SeTe2 in P1, No. 1, -0.5% biaxial strain in the (001) plane; rVV10; energy relative to the unstrained cell: 0.429 meV/atom; mean in-plane stress, positive in tension: -0.428 GPa
Al2PAs in P-4m2, No. 115, at 1 GPa; DFT-LDA; volume: 21.1 Å³ per atom